Simulation summary

We ran r2SCAN meta-GGA on I at a vacancy trap on the Si sublattice of NiSi (Pnma, no. 62) (I next to 6 Ni and 3 Si) and found that its minimum I-Ni distance is 2.40 Å, its minimum I-Si distance is 2.88 Å and its off-center displacement of I from the vacancy at the nearest ideal Si site is 0.10 Å.